{"compound": "Fe5/Cu(100)", "system": "lowest heaped or upright form", "method": "r2SCAN+rVV10", "shortest Fe-Fe distance within the cluster [Å]": 2.39, "shortest distance to a surface Cu atom [Å]": 2.51, "net Bader charge on the cluster [e]": 0.82, "net Hirshfeld spin moment on the cluster [μB]": 15.7, "adhesion energy against the free cluster frozen in this shape (positive if bound) [eV]": 8.64}